First-principles data

Q: What does optB88-vdW give for ordered K0.5Na1.5O (Imma)?
A: The energy of mixing ΔE_mix (reference states: K2O and Na2O, both in space group P42/mnm) is 20.69 meV per atom.